We ran DFT-r2SCAN on Ta2Fe5AlB2 (#127) and found that its partial DOS of Ta 5d states at EF per eV and Ta atom is 0.10, its partial DOS of Fe 3d states at EF per eV and Fe atom is 0.56, its partial DOS of Al 3p states at EF per eV and Al atom is 0.056 and its partial DOS of B 2p states at EF per eV and B atom is 0.048.
We ran DFT-r2SCAN on La4YAu5 (#123) and found that its partial DOS of La 5d states at EF per eV and La atom is 0.98, its partial DOS of La 4f states at EF per eV and La atom is 0.13, its partial DOS of Y 4d states at EF per eV and Y atom is 0.70 and its partial DOS of Au 5d states at EF per eV and Au atom is 0.087.